tetragonal ordered In₀.₈Al₀.₂P₀.₈Sb₀.₂ (I4̄m2), Se atom occupying a P lattice site (Se_P) (next to 4 In), 1 in 12 by PET-OMat-S (machine-learned potential) → ΔE_sub -0.30 eV
tetragonal Nb₈Sn (110) (I4/mmm), 13.9 Å film by PBEsol → E_surf 2.72 J/m²
1T-chromium ditelluride, neutral vacancy on the Cr sublattice (V_Cr), 27-atom cell by rev-vdW-DF2 → DOS near E_F (about ±0.4 eV) 0.646 states/eV per atom, spin polarization around the Fermi energy 33.51 %, net spin magnetisation per cell 18.11 μB, largest local spin magnetic moment μ_spin 2.681 μB
monoclinic ordered Hf₀.₅Zr₁.₅CN (C2/m) by r2SCAN → calculated electronic band gap 0.00 eV
monoclinic TiCo₂Se₃ (P2₁/m) by LDA (remark: doubtful: it includes the strain energy of another functional's geometry) → heat of formation -0.57 eV per atom
pyrite-type palladium diselenide by rev-vdW-DF2 → DOS near E_F (about ±0.4 eV) 0.573 states/eV per atom
tetragonal Ag₂GaBO₄ (I4̄), Zn atom occupying a Ga lattice site (Zn_Ga), 1 in 5 by r2SCAN → net spin magnetisation per cell 1 μB, largest local spin magnetic moment μ_spin 0.074 μB
LaH2I (P-3m1), sheet, 2 layers by MS-PBEl → hole eff. mass (directional harmonic avg.) 2.623 m_e